Computed values

Formula  System  Theory  Remark  Binding energy of the solute–V_Ru pair at neighbouring sites (positive = bound) [eV]
Ru-site Na in amorphous Ru80P20  averaged over the different sites  DFT-r2SCAN  not checked against measurements; a learned potential made the glass; only 2 sites gave a value; sites were chosen for an easy hop of the host's atom  0.38